DFT results

We ran r²SCAN ΔSCF on r²SCAN+rVV10 geometries on a surface Rh atom (bonded to 9 Rh, and to S of the adsorbate; 0.1 Å above the adsorbate-free surface's top heavy atom) beside reacted thiophene (rearranged) on clean Rh(111) (coverage = 1.01/nm2) (remark: its lab check passed, but had no case like this; other products may be lower) and found that its core-level Rh 3d5/2 binding energy (from the Fermi level, calibrated to one measured line) is 307.14 eV, its core-level Rh 3d5/2 binding-energy shift (relative to the substrate's own line) is -0.08 eV, its initial-state part of the Rh 3d5/2 shift (relative to the substrate's own line) is -0.27 eV and its final-state (screening) part of the Rh 3d5/2 shift (relative to the substrate's own line) is 0.19 eV.